Simulation summary

crystal; space group; case; theory; remark; result
Zn₆SeTe₅; P3m1, No. 156; +2% uniaxial deformation along [11̄00], cell otherwise fixed; r²SCAN; -; electron effective mass 0.16 m_0
ScBN₂; P3m1, No. 156; -; PET-MAD-S 1.6 (machine-learned potential); -; lowest ω_opt(Γ) (< 0 if imaginary) -170.9 cm^-1
TaSi₂ (tantalum silicide); Fm3̄m, No. 225; -; r²SCAN; doubtful; "density of states within about 0.2 eV of the Fermi energy 0.684 states/eV per atom; mean magnitude of the group velocity on the Fermi surface 6.200 10⁵ m/s"
Mg2GaAl3O8; C2/m; -1.6% biaxial strain in the (100) plane; GGA-PBE; -; "E_strained − E_unstrained 5.120 meV per atom; average in-plane stress (tensile positive) -5.150 GPa"